Calculated properties

## PtAl2 (Fm-3m), boron trapped by the aluminum vacancy, B coordinated by 3 Pt and 3 Al
r²SCAN results
remark: not checked against measurements; the lowest interstitial has a host atom off its site, which may take a high barrier to reach; in the undisturbed crystal it would dissolve less, bind to vacancies much more strongly and perhaps move faster
vacancy trapping energy of interstitial boron neglecting zero-point energy (positive when trapping is favorable): 1.06 eV
interstitial B–vacancy binding energy including zero-point energy (positive = attractive): 1.07 eV

## RuO2 (P42/mnm), boron trapped by the oxygen vacancy, B adjacent to 4 O
PBEsol on rescaled r²SCAN geometries results
remark: not checked against measurements; run without spin, though r2SCAN would give the crystal moments
vacancy trapping energy of interstitial boron neglecting zero-point energy (positive when trapping is favorable): 0.18 eV
B–vacancy binding energy (relative to interstitial B, positive for attraction, with r2SCAN ZPE correction): 0.18 eV

## Pd2Si (P-62m), boron trapped by the silicon vacancy, most stable of the nonequivalent Si vacancy sites, B neighboring 9 Pd
r²SCAN results
remark: not checked against measurements; includes the vacancy's move to another kind of site
vacancy trapping energy of interstitial boron neglecting zero-point energy (positive when trapping is favorable): 1.54 eV
interstitial B–vacancy binding energy including zero-point energy (positive = attractive): 1.57 eV